Computed values

The etch step CH3Cl(g) → CH3 (on 3 Re) + Cl (on 3 Re) (CH3Cl breaking its C-Cl bond) on bare Re(0001) (1.05 nm² cell) was studied in r2SCAN+rVV10, where its r(Cl-C) at the TS, bond broken equals 2.24 Å and its minimum possible magnitude of the TS imaginary frequency equals 386 cm-1.
The etch step CH3Cl(g) → CH3 (on 1 N) + Cl (on 1 Si), with the surface's N-Si parted (CH3Cl breaking its C-Cl bond) on pristine (10-10) facet of β-phase Si3N4 (cell area 1.32 nm²) was studied in r2SCAN+rVV10, where its scissile Cl–C bond length in the transition structure equals 2.32 Å and its lower bound on the magnitude of the TS imaginary frequency equals 399 cm-1.
Within r2SCAN+rVV10, the etch step CH3Cl(g) → CH3 (on 3 Mo) + Cl (on 3 Mo) (CH3Cl breaking its C-Cl bond) on Mo (110) surface, no adsorbates (1.12 nm² supercell) (remark: its electronic state is in doubt) is found to have a r(Cl-C) at the TS, bond broken of 2.22 Å and a minimum possible magnitude of the TS imaginary frequency of 424 cm-1.